LaYPd5Zn5 (P3m1, #156), In on the Zn site (InZn) (site 3 of 3), 1 in 15; GGA-PBE (remark: doubtful: it includes the strain energy of another functional's geometry); substitution energy E_sub 0.45 eV
CuPt-ordered InGaAs2 (R3m, #160), Si on the Ga site (SiGa), 1 in 7; r²SCAN; substitution energy E_sub 1.62 eV
PbCdSeTe (R3m, #160), P on the Te site (PTe), under +3% of biaxial strain in the (0001) plane (on the ordered crystal's own axes), 1 in 7; GGA-PBEsol; substitution energy E_sub 1.28 eV
MgCd4O5 (C2/m, #12), In on the Cd site (InCd) (site 2 of 2), 1 in 12; GGA-PBE (remark: doubtful: it includes the strain energy of another functional's geometry); substitution energy E_sub -0.58 eV
rock salt calcium selenide (Fm-3m, #225), Pb on the Ca site (PbCa), 1 in 16; r²SCAN; substitution energy E_sub 3.44 eV
Be4ReGa (F-43m, #216), Al on the Ga site (AlGa), 1 in 4; WC (remark: doubtful: it includes the strain energy of another functional's geometry); substitution energy E_sub -0.84 eV
Sc6CdIn (P-6m2, #187), Hg on the In site (HgIn), 1 in 6; SevenNet-0 (machine-learned potential); substitution energy E_sub 0.34 eV
MoSeTe (P-6m2, #187), Nb on the Mo site (NbMo) (next to 6 Se), 1 in 8; rev-vdW-DF2; substitution energy E_sub -0.84 eV
CoNi3Si4 (Pm, #6), Al on the Co site (AlCo), under +2% of biaxial strain in the (100) plane (on the ordered crystal's own axes), 1 in 4; SevenNet-0 (machine-learned potential); substitution energy E_sub 1.12 eV
ScSbSe2Te (R3m, #160), I on the Se site (ISe) (6-fold site), 1 in 14; MACE-MPA-0+D3(BJ) (machine-learned potential); substitution energy E_sub 0.53 eV
silver sulfide (Cmcm, #63), Sb on the S site (SbS), 1 in 8; GGA-PBE; substitution energy E_sub 1.20 eV
BaGa2H2 (P-3m1, #164), Si on the Ga site (SiGa), 1 in 12; r²SCAN; substitution energy E_sub 0.62 eV
In2Ga2AlSb5 (C2, #5), Si on the Ga site (SiGa) (site 2 of 2), 1 in 6; LDA (remark: doubtful: it includes the strain energy of another functional's geometry); substitution energy E_sub 1.38 eV
TaRu2Al (P4/mmm, #123), Zn on the Al site (ZnAl), 1 in 8; r²SCAN (remark: doubtful: it includes the strain energy of another functional's geometry); substitution energy E_sub 1.01 eV
C40 molybdenum disilicide, Bi on the Si site (BiSi), 1 in 18; GGA-PBEsol; substitution energy E_sub 4.58 eV
nickel, Au on a lattice site (AuNi), 1 in 27; PET-OMat-S (machine-learned potential); substitution energy E_sub 0.64 eV